Compound, System, Method, Remark, "E_seg at the most favorable segregation site, relative to a substitutional site in bulk Cu (negative if bound) [eV]"
"grain-boundary Ta in fcc Cu, S11 (332)[1-10] symmetric tilt boundary", 1 solute atom per 1.20 nm², RPBE, the same calculation in r2SCAN missed its lab check, -0.30